First-principles data

Calculations on an O atom (bonded to 2 Ga and 2 Zn; 3.41 Å from the defect) at an O vacancy (charge 0; the missing O was bonded to 2 Ga and 1 Zn; nearest metals Ga at 1.3 Å, Zn at 1.9 Å, Ga at 2.5 Å, Ga at 3.1 Å and Zn at 3.4 Å) in InGaZnO4 (amorphous) with LAK on r2SCAN geometries (remark: such values missed their lab check; a learned potential made the glass) yield a C_Q(¹⁷O) of 3.14 MHz.